r²SCAN predicts that Rb2AuF4 in P4/mmm has a mean Bader charge (Rb) of 0.91 e, a mean Bader charge (Au) of 1.02 e and a mean Bader charge (F) of -0.71 e. r²SCAN gives YMg₃Au₄ in P4/mmm a mean Bader charge (Y) of 1.78 e, a mean Bader charge (Mg) of 1.60 e and a mean Bader charge (Au) of -1.64 e.